r²SCAN+rVV10 run on monoclinic HfO2(-111) hydroxylated to 2.3 bridged and 2.3 terminal OH groups/nm², O atom (in Cl3MoO; bonded to Mo) of the adsorbed product of the step O-H* + MoOCl4 → O-MoOCl3* + HCl, 0.76 nm⁻² coverage (remark: the product may have lower forms) finished: r(O-Mo) = 1.67 angstrom, height above the topmost non-hydrogen atom of the adsorbate-free surface = 2.8 angstrom